When the cesium thallium fluoride Cs2TlF5 (space group C2/m) is calculated with G0W0 with spin-orbit coupling, the theoretical bandgap energy is 6.81 eV.
When GaB4O6N (space group P63mc) is calculated with HSE, the theoretical bandgap energy is 7.69 eV.